{"compound": "Zn₂SbI", "space_group": "No. 187", "system": "pressurized to 0.5 GPa", "method": "r2SCAN meta-GGA", "electronic density of states at the Fermi level N(EF) [states/eV per atom]": 0.236, "average electron speed at the Fermi level [10⁵ m/s]": 6.338}